Simulation summary

[PET-OMAD-S (machine-learned potential)] cubic HfOsIrAl (F4̄3m, no. 216): minimum optical phonon frequency ω_min at the Γ point (imaginary modes negative) = 171.3 cm^-1
[AM05] cubic CrMn₂Pd (Fm3̄m, no. 225): magnetic moment = 2.43 μB per atom
[PET-OMAD-S (machine-learned potential)] CuAu-ordered AlGaN₂ (P4̄m2, no. 115): VRH shear modulus G = 106.6 GPa, modulus of elasticity (Hill average) = 269.1 GPa, maximum phonon frequency at Γ (simulation cell) = 696.1 cm^-1, ν_H = 0.262, aggregate compressional wave velocity V_P = 8.349 km s⁻¹, transverse acoustic velocity v_T in polycrystalline form = 4.745 km s⁻¹
[r²SCAN+SOC] trigonal ZrHfNbN₃ (P3m1, no. 156), -2.25% biaxial strain in the (0001) plane, other dimensions held: average DOS within approximately ±0.2 eV of the Fermi level = 0.322 states/eV per atom, energy difference ΔE with respect to the unstrained lattice = 24.75 meV per atom, mean in-plane normal stress in the tension-positive convention = -16.11 GPa